Computed values

[r2SCAN meta-GGA] tetragonal FrLiPo [P4/nmm], platinum-for-lithium substitution (PtLi), substituted fraction x = 1/8: total magnetic moment per cell = 1 μ_B, maximum spin magnetic moment on a single atom = 0.474 μ_B